## thermal ALD of Co on Co(0001) from Co(CH2CHCH2)(CO)3, then O3, doses: 10 Pa for 2 s then 100 Pa for 10 s, with 5 s purges
a mean-field microkinetic model on optB88-vdW//rev-vdW-DF2 (worse than guessing on published processes) results
remark: this model missed its lab check; the growth of metal is probably false, as such processes give oxides; the model has no sink for the precursor's carbon, so any that stays limits growth; saturation is unsure, as dense layers rebuild the surface
minimum temperature of the ALD window, scanned from 50 to 400 °C: 125 °C

## platinum thermal ALD on the Pt(111) surface by alternating PtF6 and Si2H6 pulses, doses: 10 Pa for 2 s then 100 Pa for 10 s, with 5 s purges
a mean-field microkinetic model on optB88-vdW//rev-vdW-DF2 (worse than guessing on published processes) results
remark: this model missed its lab check; some by-products' volatility is assumed; saturation is unsure, as dense layers rebuild the surface; near this end, the outcome rests on a by-product's vapour pressure, which is very unsure
minimum temperature of the ALD window, scanned from 50 to 400 °C: 150 °C

## thermal ALD of Ni on Ni(111) from Ni(EtCp)2, then O2, then NH3, doses: 10 Pa for 2 s then 100 Pa for 10 s then 100 Pa for 10 s, with 5 s purges
a mean-field microkinetic model on rev-vdW-DF2 (worse than guessing on published processes) results
remark: this model missed its lab check; may miss an oxide, with no Hubbard U; the model has no sink for the precursor's carbon, so any that stays limits growth; saturation is unsure, as dense layers rebuild the surface; the precursor may go on decomposing, so the real window may end far lower; the film may be impure
minimum temperature of the ALD window, scanned from 50 to 400 °C: 175 °C